Within r²SCAN+U, Tutton salt Rb2Ni(SeO4)2·6H2O is found to have a n(Se 4p) per atom summed over filled states of 1.4, a band center ε_4p − E_VBM of occupied Se states of -5.20 eV, a n(O 2p) per atom summed over filled states of 5.0 and a band center ε_2p − E_VBM of occupied O states of -2.94 eV.
Within DFT (r2SCAN), germanium dioxide in Ima2, #46 is found to have a n(Ge 4s) per atom summed over filled states of 0.5, a band center ε_4s − E_VBM of occupied Ge states of -7.20 eV, a n(Ge 4p) per atom summed over filled states of 0.9, a band center ε_4p − E_VBM of occupied Ge states of -3.70 eV, a n(O 2p) per atom summed over filled states of 5.0 and a band center ε_2p − E_VBM of occupied O states of -1.87 eV.
Y3Mg3Zn2Ga in P-62m, #189 was studied in DFT (r2SCAN), where its n(Ga 4p) per atom summed over filled states equals 3.4 and its centre of gravity of the occupied Ga 4p states with respect to the Fermi energy equals -2.04 eV.
CaMg3Au in P21/m, #11 was studied in DFT (r2SCAN), where its n(Au 5d) per atom summed over filled states equals 9.8 and its centre of gravity of the occupied Au 5d states with respect to the Fermi energy equals -5.05 eV.
Ni9GaB8 in Cmcm, #63 was studied in DFT (r2SCAN), where its n(Ni 3d) per atom summed over filled states equals 8.8, its centre of gravity of the occupied Ni 3d states with respect to the Fermi energy equals -2.51 eV, its n(Ga 4s) per atom summed over filled states equals 1.3, its centre of gravity of the occupied Ga 4s states with respect to the Fermi energy equals -7.46 eV, its n(Ga 4p) per atom summed over filled states equals 2.3 and its centre of gravity of the occupied Ga 4p states with respect to the Fermi energy equals -4.34 eV.
Within DFT (r2SCAN), CeNbO4Cl in C2/m, #12 is found to have a n(O 2p) per atom summed over filled states of 4.7, a band center ε_2p − E_VBM of occupied O states of -2.15 eV, a n(Cl 3p) per atom summed over filled states of 5.4 and a band center ε_3p − E_VBM of occupied Cl states of -0.95 eV.
Within DFT (r2SCAN), Pd8Cu2Te in C2/m is found to have a n(Pd 4d) per atom summed over filled states of 9.4, a centre of gravity of the occupied Pd 4d states with respect to the Fermi energy of -2.57 eV, a n(Cu 3d) per atom summed over filled states of 9.8, a centre of gravity of the occupied Cu 3d states with respect to the Fermi energy of -2.00 eV, a n(Te 5s) per atom summed over filled states of 1.7 and a centre of gravity of the occupied Te 5s states with respect to the Fermi energy of -12.72 eV.
Within DFT (r2SCAN), Y5Au2Si2 in Cmce, #64 is found to have a n(Y 4d) per atom summed over filled states of 2.1, a centre of gravity of the occupied Y 4d states with respect to the Fermi energy of -2.05 eV, a n(Au 5d) per atom summed over filled states of 9.5, a centre of gravity of the occupied Au 5d states with respect to the Fermi energy of -5.01 eV, a n(Si 3p) per atom summed over filled states of 3.2 and a centre of gravity of the occupied Si 3p states with respect to the Fermi energy of -2.39 eV.
Within DFT (r2SCAN), Zr2NiAs2 in P63/mmc, #194 is found to have a n(As 4p) per atom summed over filled states of 3.8 and a centre of gravity of the occupied As 4p states with respect to the Fermi energy of -4.53 eV.
Pb2Cu10O4(SeO3)4Cl7 in Cm, #8 was studied in r²SCAN+U+rVV10, where its n(Pb 6s) per atom summed over filled states equals 1.9, its band center ε_6s − E_VBM of occupied Pb states equals -6.00 eV, its n(Pb 6p) per atom summed over filled states equals 0.9, its band center ε_6p − E_VBM of occupied Pb states equals -3.34 eV, its n(Cu 3d) per atom summed over filled states equals 9.3 and its band center ε_3d − E_VBM of occupied Cu states equals -3.40 eV.
Ra3EuTa2O9 in P-3m1 was studied in DFT (r2SCAN), where its n(O 2p) per atom summed over filled states equals 5.0 and its centre of gravity of the occupied O 2p states with respect to the Fermi energy equals -5.45 eV.
YbAl3AmO7 in Cmm2 was studied in DFT (r2SCAN), where its n(Am 6d) per atom summed over filled states equals 1.0, its centre of gravity of the occupied Am 6d states with respect to the Fermi energy equals -5.56 eV, its n(Am 5f) per atom summed over filled states equals 6.5, its centre of gravity of the occupied Am 5f states with respect to the Fermi energy equals -0.66 eV, its n(O 2p) per atom summed over filled states equals 5.1 and its centre of gravity of the occupied O 2p states with respect to the Fermi energy equals -5.40 eV.
Within DFT (r2SCAN), BaMgSn3 in I-4m2, #119 is found to have a n(Ba 5p) per atom summed over filled states of 6.0, a centre of gravity of the occupied Ba 5p states with respect to the Fermi energy of -14.60 eV, a n(Sn 5s) per atom summed over filled states of 1.6, a centre of gravity of the occupied Sn 5s states with respect to the Fermi energy of -7.37 eV, a n(Sn 5p) per atom summed over filled states of 3.2 and a centre of gravity of the occupied Sn 5p states with respect to the Fermi energy of -2.89 eV.
TiCuAu2 in Pmmm was studied in DFT (r2SCAN), where its n(Ti 3d) per atom summed over filled states equals 2.9, its centre of gravity of the occupied Ti 3d states with respect to the Fermi energy equals -1.97 eV, its n(Cu 3d) per atom summed over filled states equals 9.8, its centre of gravity of the occupied Cu 3d states with respect to the Fermi energy equals -2.55 eV, its n(Au 5d) per atom summed over filled states equals 9.6 and its centre of gravity of the occupied Au 5d states with respect to the Fermi energy equals -5.13 eV.
Within DFT (r2SCAN), Sc6Mg5Tl in Cmmm, #65 is found to have a n(Sc 3d) per atom summed over filled states of 2.0, a centre of gravity of the occupied Sc 3d states with respect to the Fermi energy of -1.00 eV, a n(Tl 6s) per atom summed over filled states of 1.5, a centre of gravity of the occupied Tl 6s states with respect to the Fermi energy of -7.14 eV, a n(Tl 6p) per atom summed over filled states of 3.3 and a centre of gravity of the occupied Tl 6p states with respect to the Fermi energy of -2.07 eV.
Within DFT (r2SCAN), Y4IrIn3 in P4/mmm, #123 is found to have a n(Y 4d) per atom summed over filled states of 2.1, a centre of gravity of the occupied Y 4d states with respect to the Fermi energy of -2.28 eV, a n(Ir 5d) per atom summed over filled states of 8.0, a centre of gravity of the occupied Ir 5d states with respect to the Fermi energy of -2.71 eV, a n(In 5s) per atom summed over filled states of 1.2 and a centre of gravity of the occupied In 5s states with respect to the Fermi energy of -5.82 eV.
Ti2SiSb3 in P-4m2 was studied in DFT (r2SCAN), where its n(Sb 5p) per atom summed over filled states equals 3.4 and its centre of gravity of the occupied Sb 5p states with respect to the Fermi energy equals -3.45 eV.
Within DFT (r2SCAN), Sr2Pd3Sn2 in C2/m, #12 is found to have a n(Pd 4d) per atom summed over filled states of 9.5, a centre of gravity of the occupied Pd 4d states with respect to the Fermi energy of -2.85 eV, a n(Sn 5s) per atom summed over filled states of 1.5, a centre of gravity of the occupied Sn 5s states with respect to the Fermi energy of -7.44 eV, a n(Sn 5p) per atom summed over filled states of 3.2 and a centre of gravity of the occupied Sn 5p states with respect to the Fermi energy of -2.48 eV.
PuAu2Zn3 in P6/mmm, #191 was studied in DFT (r2SCAN), where its n(Pu 6d) per atom summed over filled states equals 2.9, its centre of gravity of the occupied Pu 6d states with respect to the Fermi energy equals -3.08 eV, its n(Pu 5f) per atom summed over filled states equals 5.5, its centre of gravity of the occupied Pu 5f states with respect to the Fermi energy equals -0.89 eV, its n(Au 5d) per atom summed over filled states equals 9.7 and its centre of gravity of the occupied Au 5d states with respect to the Fermi energy equals -5.24 eV.
Zr2MoB2 in P4/mbm, #127 was studied in DFT (r2SCAN), where its n(Zr 4d) per atom summed over filled states equals 2.9, its centre of gravity of the occupied Zr 4d states with respect to the Fermi energy equals -2.02 eV, its n(Mo 4d) per atom summed over filled states equals 5.2, its centre of gravity of the occupied Mo 4d states with respect to the Fermi energy equals -1.54 eV, its n(B 2p) per atom summed over filled states equals 2.5 and its centre of gravity of the occupied B 2p states with respect to the Fermi energy equals -2.47 eV.
CeOAt in P4/nmm, #129 was studied in r²SCAN+rVV10, where its n(At 6p) per atom summed over filled states equals 5.3 and its band center ε_6p − E_VBM of occupied At states equals -3.19 eV.
Within DFT (r2SCAN), Ti2VMo3 in Cmmm, #65 is found to have a n(Ti 3d) per atom summed over filled states of 2.9, a centre of gravity of the occupied Ti 3d states with respect to the Fermi energy of -1.47 eV, a n(V 3d) per atom summed over filled states of 3.9, a centre of gravity of the occupied V 3d states with respect to the Fermi energy of -1.56 eV, a n(Mo 4d) per atom summed over filled states of 5.4 and a centre of gravity of the occupied Mo 4d states with respect to the Fermi energy of -1.87 eV.
Within DFT (r2SCAN), LaYMg6 in R-3m is found to have a n(La 5d) per atom summed over filled states of 3.6, a centre of gravity of the occupied La 5d states with respect to the Fermi energy of -1.49 eV, a n(La 4f) per atom summed over filled states of 0.1, a centre of gravity of the occupied La 4f states with respect to the Fermi energy of -0.78 eV, a n(Y 4d) per atom summed over filled states of 3.1 and a centre of gravity of the occupied Y 4d states with respect to the Fermi energy of -1.37 eV.
Within r²SCAN+rVV10, C15H14N2O in P-1, #2 is found to have a n(N 2p) per atom summed over filled states of 3.9 and a band center ε_2p − E_VBM of occupied N states of -4.86 eV.
Within r²SCAN+rVV10, La2CoC in Immm, #71 is found to have a n(C 2p) per atom summed over filled states of 3.2 and a centre of gravity of the occupied C 2p states with respect to the Fermi energy of -3.33 eV.
Within DFT (r2SCAN), PbB5O7F3 in Cmc21, #36 is found to have a n(O 2p) per atom summed over filled states of 4.9, a band center ε_2p − E_VBM of occupied O states of -3.34 eV, a n(F 2p) per atom summed over filled states of 5.5 and a band center ε_2p − E_VBM of occupied F states of -3.74 eV.
Within DFT (r2SCAN), NaLi2AcAs2 in P-3m1, #164 is found to have a n(Ac 6d) per atom summed over filled states of 2.0, a n(Ac 5f) per atom summed over filled states of 0.4, a band center ε_5f − E_VBM of occupied Ac states of -2.31 eV, a n(As 4s) per atom summed over filled states of 1.6, a band center ε_4s − E_VBM of occupied As states of -9.56 eV and a n(As 4p) per atom summed over filled states of 4.4.
La2Am in R-3m, #166 was studied in DFT (r2SCAN), where its n(La 5d) per atom summed over filled states equals 2.2, its centre of gravity of the occupied La 5d states with respect to the Fermi energy equals -1.03 eV, its n(La 4f) per atom summed over filled states equals 0.1, its centre of gravity of the occupied La 4f states with respect to the Fermi energy equals -0.77 eV, its n(Am 6d) per atom summed over filled states equals 1.8 and its centre of gravity of the occupied Am 6d states with respect to the Fermi energy equals -1.14 eV.
Na2FeN2 in Ibam was studied in DFT (r2SCAN), where its n(Fe 3d) per atom summed over filled states equals 6.1, its centre of gravity of the occupied Fe 3d states with respect to the Fermi energy equals -4.09 eV, its n(N 2p) per atom summed over filled states equals 4.3 and its centre of gravity of the occupied N 2p states with respect to the Fermi energy equals -3.59 eV.
Within DFT (r2SCAN), ScCoRh2B in P4/mmm, #123 is found to have a n(Sc 3d) per atom summed over filled states of 1.7, a centre of gravity of the occupied Sc 3d states with respect to the Fermi energy of -2.70 eV, a n(Co 3d) per atom summed over filled states of 7.8, a centre of gravity of the occupied Co 3d states with respect to the Fermi energy of -2.17 eV, a n(Rh 4d) per atom summed over filled states of 8.3 and a centre of gravity of the occupied Rh 4d states with respect to the Fermi energy of -3.17 eV.
ordered YIn0.75Ga0.25 in P4/mmm, #123 was studied in DFT (r2SCAN), where its n(Ga 4s) per atom summed over filled states equals 1.2, its centre of gravity of the occupied Ga 4s states with respect to the Fermi energy equals -6.56 eV, its n(Ga 4p) per atom summed over filled states equals 2.2 and its centre of gravity of the occupied Ga 4p states with respect to the Fermi energy equals -2.23 eV.
Within DFT (r2SCAN), La2Rh3PdSn4 in P-4m2, #115 is found to have a n(La 5d) per atom summed over filled states of 2.0, a centre of gravity of the occupied La 5d states with respect to the Fermi energy of -2.26 eV, a n(La 4f) per atom summed over filled states of 0.2, a centre of gravity of the occupied La 4f states with respect to the Fermi energy of -1.65 eV, a n(Rh 4d) per atom summed over filled states of 8.5 and a centre of gravity of the occupied Rh 4d states with respect to the Fermi energy of -2.32 eV.